Simulation summary

We ran r2SCAN (VASP, on a learned potential's structure) on Si hopping along C(for Si⁰)-C(for Si¹⁺)-O at a Si(110)/SiO2 interface, model A (entry 46: Si-Si 2.36 Å, Si-O-Si 146°) at -2.0% strain and found that its reaction energy of the hop is -0.414 eV and its diffusion barrier is 0.744 eV.

When a Σ3(111) grain boundary in Mo with its tight atom taken out is calculated with PET-MAD (a learned potential), the segregation energy per point defect is -2.67 eV and the excess volume per unit grain boundary area is 0.201 Å.

We ran PET-MAD (a learned potential) on a W Σ13(510) GB with S substituted for W at the open site and found that its segregation energy per point defect is -1.89 eV and its excess volume per unit grain boundary area is 0.951 Å.

We ran PET-MAD (a learned potential, unrelaxed) on Ge-site In at the junction of amorphous Ni0.50Ge0.50 with Ge (sample no. 3, layer 1, site no. 4, local environment: 2 Ni, 2 Ge) and found that its segregation energy E_seg from the bulk is 0.0102 eV.